formula, symmetry, theory, hole conductivity effective mass (directional harmonic mean) [m_e]
orthorhombic ordered Ge1.5Si1.5N4, Imm2, GGA-PBEsol, 0.753